Computed values

[r²SCAN ΔSCF] amorphous multicomponent oxide with In, Ga and Zn cations in a mole ratio of 3:1:1, In atom (neighbours O at 2.09, 2.26, 2.27, 2.29, 2.31 and 2.34 Å; nearest metal Ga at 3.08 Å; 3.84 Å from the defect) at an O vacancy (charge +2; the missing O was bonded to 2 In and 1 Ga; nearest metals Ga at 1.8 Å, In at 2.0 Å, In at 2.5 Å, In at 3.4 Å and Zn at 3.5 Å) (remark: not checked against measurements; a learned potential made the glass; includes a lasting rearrangement of the glass; without the cell's charged background, about 0.2 eV higher per unit of positive charge): In 3d BE shift vs. mean In BE of the defect-free film = 0.87 eV